α-Al2O3 (R-3c, No. 167), nearest-neighbor Ga_{Al}–v_{Al} pair, ground-state configuration along the migration path by HSE06 hybrid DFT (remark: a rival form or path lies close; not checked against measurements) → relaxation volume (charge state -3, electron reservoir at the VBM) 9.5 Å3, relaxation volume at charge -3, Fermi level at the bottom of the conduction band -15.1 Å3
Si, substitutional vanadium, most stable geometry for each charge state by r2SCAN meta-GGA → relaxation volume (charge state -1, electron reservoir at the VBM) 5.7 Å3, relaxation volume at charge -1, Fermi level at the bottom of the conduction band 8.5 Å3, ∂E^f/∂ε_biax, (001) plane, tensile ε > 0, q = -1, E_F = VBM -44 meV/%, strain derivative of the defect formation energy under uniaxial tension along [110], charge state -1, Fermi level at the VBM -20 meV/%
wurtzite AlN (P63mc), O on N's site next to a vacancy of Al, in its lowest form at each charge by DD-r2SCAN (remark: not checked against measurements) → relaxation volume (charge state -1, electron reservoir at the VBM) 2.7 Å3, relaxation volume at charge -1, Fermi level at the bottom of the conduction band -4.3 Å3, ∂E^f/∂ε_biax, (001) plane, tensile ε > 0, q = -1, E_F = VBM -179 meV/%, minimum ∂E_form/∂ε over orientations, uniaxial tension along [100] with lateral relaxation, charge state -1, Fermi level at E_v -82 meV/%, maximum strain derivative of the defect formation energy over orientations, uniaxial tension along [100], charge state -1, Fermi level at the VBM -36 meV/%
zinc-blende SiGe (F-43m), P on Ge's site next to Sb on Si's site, an ordered alloy, in its lowest form at each charge by HSE06 hybrid DFT (remark: not checked against measurements) → relaxation volume ΔV_rel of the 0 charge state 8.5 Å3, strain derivative of the formation energy in charge state 0 under tensile biaxial strain in the (001) plane -59 meV/%, rate of change of the formation energy with uniaxial-stress tensile strain along [110], q = 0, lowest value over orientations -64 meV/%, rate of change of the formation energy with uniaxial-stress tensile strain along [110], q = 0, highest value over orientations 7 meV/%